Computed values

| crystal | space group | case | theory | bond distance r_Ti–O (bond with the largest elongation, ε_tensile = 12.5%) [Å] | bond distance r_Ti–O (bond with the largest elongation, ε_tensile = 15%) [Å] |
|---|---|---|---|---|---|
| TiO2 | I41/amd, #141 | anatase structure, in tension along [001], other stresses relaxed | DFT-r2SCAN | 2.116 | 2.151 |